Calculated properties

According to RPBE, Re4/Al(111) (lowest form found, including any reaction with the surface) (remark: the same calculation in r2SCAN+rVV10 missed its lab check; includes a reaction with the surface) has an Eb/n relative to isolated adatoms (positive = attractive) of 2.34 eV, an E/atom above the bulk metal of 0.86 eV and a cohesive energy per atom of the adsorbed cluster, including its bonding to the surface, vs. free atoms (positive = bound) of 6.18 eV. According to r2SCAN, the 11 O atoms (those within 4 Å of the defect) at an O vacancy (charge 0; the missing O was bonded to 4 Zn; nearest metals Zn at 1.6 Å, Zn at 1.8 Å, Zn at 1.8 Å, Zn at 2.2 Å and Zn at 2.7 Å) in amorphous InZnO_x (In/Zn = 1/5) (remark: not checked against measurements; a learned potential made the glass; it may ionize in a larger cell) has a mean O 1s ΔBE (initial state, same atoms, defective minus defect-free) of 0.05 eV. At the rev-vdW-DF2 level, Al(dmap) adsorbed on Al-terminated Ni2Al3(10-11) (dmap: 1-dimethylamino-2-propoxide) shows a C-N bond length of the adsorbed species of 1.48 Å. According to HSE06 ΔSCF on r²SCAN+rVV10 geometries, a surface O atom (bonded to 3 Hf, and to Si of the adsorbate; 1.4 Å below the adsorbate-free surface's top heavy atom) beside the adsorbed product of the step O-H* + SiH3(NSi2H6) → O-SiH3* + disilazane on hydroxyl-covered monoclinic HfO2(-111) with OH densities of 2.3 nm⁻² (terminal) and 2.3 nm⁻² (bridging) (coverage 0.76 per nm²) (remark: its lab check passed, but had no case like this; the product may have lower forms) has an O 1s binding energy (referenced to the vacuum level of the adsorbate-free surface, calibrated to one measured line) of 535.80 eV and a XPS chemical shift of O 1s from the substrate component of 0.61 eV. At the rev-vdW-DF2 level, the I adatom on acetylacetonate-covered Rh(111) (1.9 ligands nm⁻²) (1.57 nm² cell, acac: acetylacetonate) (remark: this method missed its lab check on clean surfaces) shows a binding energy to the surface (negative if bound) of -3.38 eV. At the PBE0-D3(BJ)//ωB97X-D3(BJ) level, gaseous Cr(CO)5(SMe2) (name: pentacarbonyl(dimethyl sulfide)chromium) (remark: not checked against measurements; the double hybrid and the other functionals disagree) shows an IE_v of 7.51 eV and an adiabatic ionization potential of 7.26 eV. According to HSE06 on r²SCAN+rVV10 geometries, Mg,Nb-codoped polar orthorhombic Hf0.5Zr0.5O2 (Pca2₁) with 6.25% Mg and 12.5% Nb on the cation sites (stress-free, one quasi-random Hf13Zr13Nb4Mg2O64 cell, uniform polarization reversal with the polar and spacer layers swapping roles) (remark: not checked against measurements) has a polarization switching barrier of 35.9 meV per formula unit. At the PBEsol on rescaled r²SCAN geometries level, the Si-Cl pair (Si on Ru's site and Cl off-centre on a vacant Ru site) in ruthenium (P63/mmc, hexagonal) (96-site supercell, pair separation 3.70 Å, lattice-site separation 4.27 Å, 3 common host neighbors, Cl coordinated by 3 Ru) (remark: the same calculation in r2SCAN missed its lab check on indium's pairs in Cu and Ag; may include binding to the vacancy beside Cl; the interaction reaches far, so further shells and periodic images may matter) shows a binding energy Eb (positive values indicate an attractive interaction) of -0.130 eV. According to r2SCAN, an In atom (bonded to 5 O; 3.27 Å from the defect) at an O vacancy with one H 2.8 Å away (charge -1; as H on metal; the missing O was bonded to 3 In; the metals nearest to the vacant site are In at 1.4 Å, Zn at 2.0 Å, Zn at 2.4 Å, In at 2.5 Å and Zn at 3.2 Å) in amorphous InZnO_x (In/Zn = 2/1) (remark: not checked against measurements; a learned potential made the glass; the structure isn't a minimum in HSE06; it may ionize in a larger cell; metals trap two of the electrons, and in HSE06 such forms are almost never as stable as charge +1; without the cell's charged background, about 0.2 eV higher per unit of positive charge; with the core hole its sign may differ) has an initial-state contribution to the In 1s binding energy shift from the average over In atoms in the defect-free film of 0.34 eV and a change in the atom's initial-state In 1s binding energy on introducing the defect of -0.07 eV. At the HSE06 on r²SCAN geometries level, an O atom (neighbours Ga at 1.85 Å (which has 4 O), Ga at 1.98 Å (4 O), In at 2.13 Å (6 O); 3.9 Å from the defect) at an O vacancy holding one H (charge 0; as H on metal; the missing O was bonded to 4 Ga; nearest metals Ga at 1.7 Å, Ga at 2.0 Å, Ga at 2.1 Å, Ga at 2.1 Å and Ga at 3.3 Å) in amorphous InGaO_x (In/Ga = 1/2) (remark: a learned potential made the glass; this form is never the stable one in HSE06) shows an integrated s spin density within the atom's PAW sphere of 0.008 electrons and an atomic p spin population (PAW sphere) of 0.057 electrons. At the harmonic transition-state theory on rev-vdW-DF2 level, the reaction IrCl(CO)3* → Ir(CO)3* + Cl* on Si-terminated IrSi(011) (axes b < a < c) precovered with 7.6 I per nm² (1.57 nm² cell) (remark: this method missed its lab check on clean surfaces' barriers; the saddle has no imaginary mode on a rigid slab; the layer rearranges into a higher form than its reference, and a lower one may exist; may be too fast, as any rise to the separated fragments isn't counted) shows a log10 kf(200 °C) in s⁻¹ of -12.9, a log10 kf(300 °C) in s⁻¹ of -8.9, a log10 kf(400 °C) in s⁻¹ of -6.0 and a log10 of the unblocked reaction probability per gas-surface encounter at 300 °C (no blocking by the layer) of -21.4. According to r²SCAN+rVV10, a gain peak (mostly the Si-H stretch of SiH bonded to three Si) in the infrared difference spectrum (after less before, reacting groups only, field normal to the surface, 20 cm-1 line width) of the step O-H* + O-MoO2Cl* → (O)2MoO2* + HCl (earlier: MoO2Cl2 binds at O-H and loses Cl as HCl) on Si(100)-(2×1) surface made up of H–Si–Si–OH dimers with all OH groups on one side of the row (1.2 nm² cell) (remark: the product may have lower forms) has a harmonic wavenumber of 2180 cm⁻¹. According to PBEsol ΔSCF on r²SCAN geometries, interstitial H in zinc-blende CdTe (F-43m) (charge -1, atom: Cd with 1 H at 1.95 Å, 4 Te at 2.84 to 3.33 Å and 1 Cd at 3.35 Å, 2.0 Å from the defect) (remark: such values missed their lab check, which had only other elements) has a binding-energy shift of the Cd 3d photoemission peak from its position in the defect-free material of -0.58 eV. According to PBEsol ΔSCF on r²SCAN+rVV10 geometries, an N atom (in CH5GaN; bonded to 2 H and Ga; accepting 2 H bonds from N) of the adsorbed product of the step N-GaMe2* + NH3 → N-GaMe(NH2)* + CH4 (earlier: GaMe3 binds at N-H and loses Me as CH4) on NH2/H-terminated GaN(10-10) (one NH2 on each top-layer Ga, one H on each top-layer N) (coverage 1.01 per nm²) (remark: its lab check passed, but had no case like this; the product may have lower forms) has a N 1s binding energy (referenced to the vacuum level of the adsorbate-free surface, calibrated to one measured line) of 402.07 eV and a XPS chemical shift of N 1s from the substrate component of 0.83 eV. According to r2SCAN, W-doped anatase TiO2 (I41/amd) with 6.25% of the Ti sites substituted (1.8×10²¹ cm⁻³) (periodic array of neutral dopants, at the undoped r2SCAN lattice, no spin-orbit coupling) (remark: the same calculation in HSE06 missed its lab check) has a theoretical Δ(EC − EV) of the pristine host with the same density n of jellium-compensated electrons of 0.171 eV, a m*_opt (undoped host + jellium, same electron concentration) of 1.48 mₑ and a bare free-carrier plasmon energy of the impurity-free host with the same number of added electrons in jellium of 1.84 eV. At the r2SCAN level, Zr_Si–Zr_Si in quartz (SiO2) (No. 154) (net spin 1 μB at charge +1 and 0 μB at charge 0) (remark: it has rearranged away from the named sites; the pair isn't bound at some charges) shows a mass-weighted structural difference ΔQ = (Σ mi ΔR_i²)^½ between charge states +1 and 0 of 7.99 amu^½ Å and a maximum displacement of any atom between the q = +1 and q = 0 geometries of 0.58 Å. According to r2SCAN, an O atom (bonded to 2 In, 1 Ga and 1 Zn at 1.89 to 2.28 Å) in amorphous InGaZnO_x (In/Ga/Zn molar ratio 3/1/1) (defect-free, quenched sample 7) (remark: such values missed their lab check; a learned potential made the glass) has a NQCC C_Q for ¹⁷O of 2.25 MHz and a quadrupole asymmetry parameter η of 0.81. According to r2SCAN, N on Si's site with added H near the interface of pseudomorphic Si0.75Ge0.25 on Si(001) (0.3 Å into the Si0.75Ge0.25 from interface 1) (remark: one site in one model; the passivant doesn't stay bonded at the defect; not checked against measurements) has an energy released on binding a free H atom, with the defect in charge state 0 both before and after of 2.63 eV, a binding energy of H in the p-type limit (EF at the Si0.75Ge0.25 VBM, free-atom reference, positive if bound) of 2.63 eV, a binding energy with respect to free atomic hydrogen for a mid-gap Fermi level in Si0.75Ge0.25 (positive means favourable) of 2.63 eV and a BE w.r.t. free H atom (positive = bound, EF at Si0.75Ge0.25 CB edge) of 2.40 eV. At the optB88-vdW//rev-vdW-DF2 level, the reaction Zr(CH3)2Cp2* → Zr(CH2)(CH3)Cp2* + H* on Si-terminated ZrSi2(021) (axes c < a < b) (remark: the same calculation in rev-vdW-DF2 missed its lab check) shows a forward activation barrier from the adsorbed reactant of 0.63 eV and an apparent activation energy relative to the gas-phase reactant of -0.65 eV. At the r2SCAN level, an O atom (bonded to 1 In, 1 Ga and 1 Zn; 3.26 Å from the defect) at an O vacancy holding one H (charge +1; as H on metal; the missing O was bonded to 1 In, 1 Ga and 1 Zn; nearest metals Ga at 1.8 Å, Zn at 2.3 Å, In at 2.6 Å, Ga at 3.2 Å and Zn at 3.3 Å) in amorphous InGaZnO_x (In/Ga/Zn molar ratio 1/2/1) (remark: such values missed their lab check; a learned potential made the glass) shows a NQCC C_Q for ¹⁷O of 4.98 MHz and a quadrupole asymmetry parameter η of 0.49. At the r²SCAN-D4/SMD//B3LYP-D4 level, F⁻-induced rupture of the Si–Si bond in the model silicon cluster SiHF2-SiH3 in water with NH4⁺ present (3 further explicit waters, etchant at 1 mol/L, its parts already together, associative path) (remark: this method missed its lab check; in ωB97M-V/SMD it lies below a neighboring minimum, so is no barrier from that side) shows a relative free energy of TS3 (2 H transfers, 25 °C, isolated reactants = 0) of 19.4 kJ mol⁻¹. At the binary-encounter-Bethe (BEB) theory on Hartree-Fock orbitals with an ωB97M-V threshold level, gaseous Hf(allyl)(NMe2)3 (name: (allyl)tris(dimethylamido)hafnium) (remark: not checked against measurements) shows an electron-impact total ionization cross section (TICS) at 8 eV of 0.191 Å², an electron-impact total ionization cross section (TICS) at 10 eV of 1.13 Å², an electron-impact total ionization cross section (TICS) at 12 eV of 2.53 Å², an electron-impact total ionization cross section (TICS) at 15 eV of 5.53 Å², an electron-impact total ionization cross section (TICS) at 20 eV of 12.8 Å² and an electron-impact total ionization cross section (TICS) at 30 eV of 23.7 Å². According to HSE06 (partly with r²SCAN force constants) + T-matrix and Boltzmann transport, the point defect K_C in 4H-SiC (No. 186) (4H polytype, hexagonal (h) C site, charge +1, 2 unpaired electrons, no free-carrier scattering, 1e20 defects/cm³) (remark: the same calculation in r2SCAN missed its lab check on dopants that give free carriers; the defect's scattering is probably a little low; leaves out scattering by the defect's spin or reorientation; from a small supercell, whose images affect the defect strongly) has an in-plane (⊥ c) lattice thermal conductivity at room temperature of 189 W m-1 K-1 and a c-axis lattice thermal conductivity κL at room temperature of 164 W m-1 K-1. According to harmonic transition-state theory on RPBE//rev-vdW-DF2, the elementary step PF2* + * → PF* + F* on NiAl(100) with Al termination (remark: further bonds break past the saddle) has a log10 of the backward rate constant in site⁻¹ s⁻¹ at 300 °C and unit coverages of 1.3. At the r2SCAN level, the F_Ir–O_Ir defect pair, with both F and O off-center, in Ir (No. 225) (108-site supercell, 2.69 Å apart, on lattice sites 3.85 Å apart, sharing 2 host neighbours, F beside 3 Ir, O beside 3 Ir) shows a shortest oxygen-iridium distance of 1.99 Å and an offset Δr(O) from the lattice site of 1.19 Å. At the HSE06 level, interstitial oxygen near the interface between amorphous La2O3 and the underlying amorphous SiO2 (4.4 Å into the amorphous La2O3 from interface 1, bonded to 2 La + 1 Si at charge +2, bonded to 2 La + 1 Si at charge -2, Fermi level at the VBM of amorphous La2O3, against O2 molecules) (remark: one site in one model; includes a wider rearrangement of the stack; the defect moves or rebonds away from this site; not converged with the cell's size; its depth differs with its charge; not checked against measurements) shows a formation energy (q = +1) of -0.96 eV. At the HSE06 level, the point defect B_N in cubic BN (net spin 0 μB at charge +4 and 1 μB at charge +3) (remark: one charge is never the lowest (negative U); an unsure charge correction) shows a transition level ε(4+/3+) measured from the VBM of 0.71 eV and a transition level ε(4+/3+) measured down from the CBM of 5.08 eV. At the ωB97M-V//r²SCAN+rVV10 level, the reaction Sc* + 3 F* + 3 C2H6(g) → Sc vacancy + Sc(C2H5)3(g) + 3 HF(g) at a top Sc atom (originally bonded to 5 F) on fivefold site of ScF3(100) (1.62 nm² cell) (remark: r2SCAN+rVV10 missed its lab check on which materials etch; includes a rearrangement of the surface; the vacancy's form may be peculiar to r2SCAN+rVV10) shows a total reaction energy per atom removed of 13.42 eV. According to r2SCAN, the Ge_Si–O_Ni pair with O off-center in NiSi (No. 62) (MnP type structure, 96-site supercell, 4.58 Å apart, on lattice sites 4.04 Å apart, sharing no host neighbours, O beside 3 Si) (remark: not checked against measurements; may include binding to the vacancy beside O) has a binding energy Eb (positive values indicate an attractive interaction) of 0.008 eV. At the LDA level, Gd-doped polar orthorhombic HfO2 (Pca2₁) with Gd on 12.5% of cation sites and charge-compensating vacancies on 3.12% of O sites ((111) film at +2% biaxial strain, one quasi-random Hf28Gd4O62 cell, uniform polarization reversal with oxygen crossing the cation planes, through Pbcm) (remark: the same calculation in r2SCAN+rVV10 missed its lab check; real films switch at far lower fields) shows a forward-switching intrinsic Ec, from the steepest gradient of the energy–polarization path of 23.5 MV/cm and a backward intrinsic coercive field (maximum-slope estimate from the switching path) of 31.6 MV/cm. At the harmonic transition-state theory on RPBE//rev-vdW-DF2 level, CH3C(CH)NCCHN* → CH2C(CH)NCCHN* + H* on Co/Si-terminated CoSi2(110) shows a log10 kf(200 °C) in s⁻¹ of 0.1, a log10 kf(300 °C) in s⁻¹ of 2.2, a log10 kf(400 °C) in s⁻¹ of 3.6 and a log10 of the backward rate constant in site⁻¹ s⁻¹ at 300 °C and unit coverages of 10.6. At the r²SCAN molecular dynamics level, the recoil ejection of Mo from the surface of pristine Mo(110) after an uptake of 1.2 N atoms nm⁻² (kick along the outward normal to the Mo atom, which has 10 Mo-Mo and 1 Mo-N bonds to the surface and lies 1.10 Å below the highest atom, 0.84 nm² cell at 0 K, one trajectory after a recoil of 9.643 eV) shows a largest force drawing Mo back toward the surface of 2.70 eV/Å, a Mo height change z − z0 at the peak restoring force of 2.62 Å, a polar emission angle as the Mo comes clear of the surface of 46 °, a lateral translational energy of Mo upon detachment from the surface of 0.38 eV, a kinetic energy Ek of the slab as the molybdenum atom comes free of the surface of 0.94 eV and a maximum displacement magnitude among slab atoms when the Mo recoil has just cleared the surface of 0.34 Å.